Simulation summary

## MnNiTe2 (R-3m)
PET-OMat-S (machine-learned potential) results
B_0: 54 GPa

## AlAs4In3 (P-43m)
PET-OMAD-S (machine-learned potential) results
B_0: 57 GPa

## Se5Te (C2)
rVV10 results
B_0: 26 GPa

## NbTe4 (P4/mcc)
PET-OMat-S (machine-learned potential) results
B_0: 27 GPa

## Be2GaTi3 (P-3m1)
MACE-MPA-0 (machine-learned potential) results
B_0: 136 GPa

## Au4Pd (C2/m)
EAM (force field) results
B_0: 172 GPa

## L12 Au3Pt (Pm-3m)
EAM (force field) results
B_0: 183 GPa

## magnesium metasilicate (R3c)
rigid-ion Morse (force field) results
B_0: 208 GPa
measured: MgSiO3 (bridgmanite (perovskite)): bulk modulus 253 GPa (polycrystal, 298 K, adiabatic, Brillouin scattering)

## LiNaNbO6Ta (R3)
SevenNet-l3i5 (machine-learned potential) results
B_0: 97 GPa

## SnPtSSe3 (Pm)
MACE-MPA-0+D3(BJ) (machine-learned potential) results
B_0: 43 GPa

## MnFe2CoNi2 (P2/m)
PET-OMat-S (machine-learned potential) results
B_0: 163 GPa

## SiSn (Pmma)
PBE results
B_0: 54 GPa

## As2HgNaSb2Sc3 (Cmm2)
PET-OMat-S (machine-learned potential) results
B_0: 40 GPa

## GeSiSn2 (R3m)
PBE+D3 results
B_0: 49 GPa

## C5NbTa4 (C2/m)
PET-OMAD-S (machine-learned potential) results
B_0: 301 GPa

## CdK2O3Zn (P21)
MACE-MPA-0 (machine-learned potential) results
B_0: 54 GPa